Calculated properties

monoclinic PtTa<sub>2</sub>S<sub>4</sub>Se<sub>2</sub> [#12] by OFR2 => DOS within ~0.2 eV of E<sub>F</sub> 0.147 states/eV per atom
hexagonal Mo<sub>4</sub>AgGeC<sub>2</sub> [#187] by MS-B86bl => DOS within ~0.2 eV of E<sub>F</sub> 0.528 states/eV per atom
hexagonal Co<sub>5</sub>Al [#189], +2% biaxial strain in (0001), no Poisson relaxation by r2SCAN meta-GGA => net magnetic moment μ 1.40 μ_B/atom
AsS3F [Pc], on the lattice of PS3F by SOGGA11 => electron effective mass m* 1.33 m₀
rhombohedral GeI<sub>3</sub> [#148], under biaxial strain of -3% in the (10-10) plane by rev-vdW-DF2 => strain energy E<sub>s</sub> 4.831 meV per atom, mean in-plane stress σ<sub>∥</sub> (positive = tensile) -0.642 GPa
C6H3Cl3 [C2/c], -0.8% biaxial strain in the (001) plane by G0W0+BSE => E<sub>b</sub>^exc of the direct-exciton ground state 1.840 eV, n<sub>BSE</sub>(589 nm) 1.757
monoclinic In<sub>3</sub>Ga<sub>5</sub>P<sub>7</sub>Sb [#6] by PET-OMat-S (machine-learned potential) => lowest zone-centre optic mode frequency (negative when imaginary) 28.82 cm⁻¹
orthorhombic Ta<sub>2</sub>NbIr<sub>3</sub>Ga<sub>3</sub> [#38], Amm2 site ordering, fraction of unlike pairs = 0% by PET-OMat-S (machine-learned potential) => atomic volume 15.8 Å3/atom
cubic YNiAu<sub>4</sub> [#216] by DFT (PBEsol) => heat of formation -0.23 eV atom⁻¹
tetragonal Sr<sub>3</sub>TiFe<sub>2</sub>O<sub>9</sub> [#123], [110] axis strained by +1.6%, remaining dimensions unchanged by r2SCAN meta-GGA => spectral reflectance at 589 nm 35.59 %, refractive index n (λ = 589 nm) 2.748, optical constant k at λ = 589 nm 1.737, refractive index n (λ = 193 nm) 1.332, optical constant k at λ = 193 nm 0.759
orthorhombic Y<sub>3</sub>Ga<sub>7</sub> [#65] by DFT (PBEsol) => DOS within ~0.2 eV of E<sub>F</sub> 0.446 states/eV per atom
TiCo3CuAl [Amm2] by DFT (PBEsol) => DOS within ~0.2 eV of E<sub>F</sub> 0.971 states/eV per atom, electron spin polarization in an energy window around E<sub>F</sub> -39.38 %, largest atomic spin magnetic moment 0.946 μ_B
trigonal Ta<sub>2</sub>Ti<sub>2</sub>Cu<sub>3</sub> [#156] by PET-MAD-S 1.6 (machine-learned potential) => heat of formation -0.04 eV atom⁻¹
hexagonal NiO<sub>2</sub> [#186] by r2SCAN+rVV10 => atomic volume 9.6 Å3/atom
monoclinic MoSe<sub>2</sub> [#12] by r2SCAN+rVV10 => shortest Mo nearest-neighbour distance 2.501 angstrom, longest Mo–neighbour distance in the first coordination sphere 2.799 angstrom
A-type Y<sub>2</sub>O<sub>3</sub>, [1-100] axis strained by -3.6%, remaining dimensions unchanged by HSE06 hybrid DFT => theoretical energy gap 5.90 eV [experiment: unstrained Y2O3 (Ia-3): band gap 5.6 eV (approximate)]
tetragonal YTiPt<sub>6</sub> [#123], shear strain of +3.38% between the [110] and [001] directions by MACE-MPA-0 (machine-learned potential) => strain energy E<sub>s</sub> 5.972 meV per atom, τ 3.412 GPa
triclinic C<sub>2</sub>H<sub>7</sub>ClN<sub>4</sub>O<sub>4</sub>Te [#2] by MACE-MPA-0+D3(BJ) (machine-learned potential) => heat of formation -0.35 eV atom⁻¹
YZn2Ga6 [P6/mmm] by TM (remark: doubtful: it includes the strain energy of another functional's geometry) => heat of formation -0.12 eV atom⁻¹
trigonal Ba<sub>3</sub>ScCo<sub>2</sub>O<sub>9</sub> [#164] by r2SCAN meta-GGA => theoretical energy gap 0.00 eV
zinc tetraborate [No. 63] by DFT (PBEsol) => atomic volume 7.6 Å3/atom
AlB5N6 [P3m1], at 3 GPa by DFT (PBEsol) => relative volume variation -0.883 %
orthorhombic Ta<sub>3</sub>C<sub>2</sub> [#63] by optPBE-vdW => theoretical energy gap 0.00 eV
monoclinic TeO<sub>2</sub> [#15], shear strain of +1.5% between the [100] and [010] directions by rev-vdW-DF2 => electron effective mass m* 0.46 m₀
orthorhombic Ti<sub>5</sub>Pb<sub>3</sub> [#65] by PET-OMat-S (machine-learned potential) (remark: without LO-TO splitting) => highest-frequency Γ mode without LO–TO splitting 231 cm⁻¹
tetragonal Tl<sub>4</sub>CdHgSi<sub>2</sub>Se<sub>8</sub> [#111], using the Tl<sub>4</sub>CdHgSi<sub>2</sub>Te<sub>8</sub> cell parameters by HSE06 hybrid DFT => absorption edge at α = 10 μm⁻¹ 2.292 eV, spectral reflectance at 589 nm 26.70 %, refractive index n (λ = 589 nm) 3.128, refractive index n (λ = 193 nm) 1.817, optical constant k at λ = 193 nm 1.584
Te2Se [R3m], at 1.5 GPa by PET-MAD-S 1.6+D3(BJ) (machine-learned potential) => atomic volume 29.3 Å3/atom
IrPd2AgO6 [R3] by r2SCAN meta-GGA => theoretical energy gap 0.00 eV
tetragonal Ca<sub>5</sub>Se<sub>4</sub>Te [#87] by WC => theoretical energy gap 1.84 eV
monoclinic IrMn<sub>3</sub>Ag<sub>2</sub> [#6], under biaxial strain of -2% in the (001) plane by PBEsol+DMFT => largest persistent d-electron local moment in the paramagnet 3.676 μ_B, largest instantaneous d-shell magnetic moment 3.807 μ_B
Ga5Al3N4P4 [R3m] by SevenNet-0 (machine-learned potential) => atomic volume 15.6 Å3/atom
tetragonal NpSe<sub>2</sub> [#129] by HISS => largest atomic spin magnetic moment 3.736 μ_B